Calculated properties

crystal	symmetry	theory	average electron effective mass [m0]
SSeSi2Te2	#8	LDA	0.44
AgBr6Cs2La	#225	PBEsol	0.48